Calculated properties

Formula	Space group	Theory	Remark	Energy of mixing from SrCaO2 and SrMgO2 in the I41/amd structure [meV/atom]
MgCaSr₂O₄	I4̄m2, #119	DFT-HSE06	doubtful: it includes the strain energy of another functional's geometry	26.20